With RPBE at r2SCAN's lattice, we obtain for the N–Sn complex (NSi–SnSi) in c-silicon (charge +1, C3v symmetry, local vibrational mode: the only one, 2-fold degenerate) (remark: may depend on the cell's size and k-points) a ν_harm of 521 1/cm.
Calculations on the band of the bend of OH bonded to Hf and Si (one mode per cell) at the reacting site before the step O-HfCl3* + NH3 → O-HfCl2(NH2)* + HCl (earlier: HfCl4 binds at O-H and loses Cl as HCl) on α-cristobalite SiO2(101) with a single-silanol density of 4.9 nm⁻² (1.6 nm² per periodic cell) with rev-vdW-DF2 (remark: such values missed their lab check in r2SCAN+rVV10) yield a ν̃_harm of 1118 1/cm.